Computed values

Q: What does HSE06 give for Ca$_2$Pt$_3$PdAl$_4$ [P-4m2]?
A: The N(E) within ~0.4 eV of E$_F$ is 0.381 states/eV per atom.

Task: estimate the LDA result for a cadmium substitutional on gallium (CdGa) in ZrNi$_4$Ga [F-43m] (1 in 4).
Answer: N(E) within ~0.4 eV of E$_F$ 0.809 states/eV per atom

Task: estimate the GAM result for a chromium substitutional on vanadium ($\mathrm{Cr_{V}}$) in Sc$_2$VNi$_9$ [P4/mmm] (1 in 4).
Answer: N(E) within ~0.4 eV of E$_F$ 0.736 states/eV per atom

Q: What does SOGGA give for ordered Hf$_{1.5}$Ti$_{1.5}$Si$_2$ [Amm2]?
A: The N(E) within ~0.4 eV of E$_F$ is 0.683 states/eV per atom and the energy of mixing ΔE$_{mix}$ (reference states: Hf$_3$Si$_2$ and Ti$_3$Si$_2$, both in space group P4/mbm) is 32.48 meV per atom.

Q: What does HSE06 give for W substituting for Nb in NbVSb4 [Cm] (1 in 6)?
A: The N(E) within ~0.4 eV of E$_F$ is 0.223 states/eV per atom.

Q: What does GGA-PBEsol give for P substituting for C (site 1 of 7) in Nb2W2Mo3C7 [P3m1] (4.76% P)?
A: The N(E) within ~0.4 eV of E$_F$ is 0.346 states/eV per atom.

Q: What does GGA-PBEsol give for a titanium substitutional on hafnium (TiHf) (6-fold site) in Hf$_3$Co$_4$Ge$_4$ [C2/m] (1 in 9)?
A: The N(E) within ~0.4 eV of E$_F$ is 0.706 states/eV per atom.

Q: What does optB88-vdW give for Au5Ag4 [I4/mmm]?
A: The N(E) within ~0.4 eV of E$_F$ is 0.283 states/eV per atom.

Task: estimate the GGA-PBEsol result for a neutral bromine monovacancy (VBr) (2-fold site) in K$_2$RuBr$_6$ [C2/m] (36-atom cell).
Answer: N(E) within ~0.4 eV of E$_F$ 0.494 states/eV per atom, degree of spin polarisation around E$_F$ -67.58 %, total spin magnetic moment of the cell 7 μB and largest local spin magnetic moment μ$_{spin}$ 1.195 μB

Task: estimate the r²SCAN+SOC result for a neutral titanium monovacancy (VTi) (site 2 of 2) in Ti$_4$TaNb$_3$C$_8$ [C2/m] (48-atom cell).
Answer: N(E) within ~0.4 eV of E$_F$ 0.262 states/eV per atom

Q: What does mTASK give for Nb$_2$IrRh [P4/mmm]?
A: The N(E) within ~0.4 eV of E$_F$ is 0.729 states/eV per atom.

Task: estimate the r²SCAN result for an arsenic substitutional on silicon (AsSi) (site 2 of 2) in barium disilicide (BaSi$_2$) [R-3m] (1 in 16).
Answer: N(E) within ~0.4 eV of E$_F$ 0.265 states/eV per atom

Task: estimate the AM05 result for HfFePtAl [F-43m].
Answer: N(E) within ~0.4 eV of E$_F$ 0.566 states/eV per atom, degree of spin polarisation around E$_F$ 29.92 % and largest local spin magnetic moment μ$_{spin}$ 1.062 μB

Q: What does rVV10 give for a bismuth substitutional on vanadium ($\mathrm{Bi_{V}}$) in MoVSe$_4$ [P-3m1] (1 in 6)?
A: The N(E) within ~0.4 eV of E$_F$ is 0.299 states/eV per atom, the degree of spin polarisation around E$_F$ is -7.99 %, the total spin magnetic moment of the cell is 3.859 μB and the largest local spin magnetic moment μ$_{spin}$ is 0.964 μB.

Q: What does GGA-PBEsol give for a gold substitutional on iron (AuFe) in L12 FePd$_3$ (1 in 8)?
A: The N(E) within ~0.4 eV of E$_F$ is 0.944 states/eV per atom, the degree of spin polarisation around E$_F$ is -40.52 %, the total spin magnetic moment of the cell is 29.78 μB and the largest local spin magnetic moment μ$_{spin}$ is 3.327 μB.

Q: What does GGA-PBEsol give for Cr$_5$Ir [P4/mmm]?
A: The N(E) within ~0.4 eV of E$_F$ is 1.110 states/eV per atom.